DFT results

* monoclinic Ga3AsTeSe2 (Cm), for T = 300 K: r2SCAN+rVV10 lattice thermal conductivity (a) 6.3 W/(m K), lattice thermal conductivity (b) 9.3 W/(m K), lattice thermal conductivity (c) 6.1 W/(m K)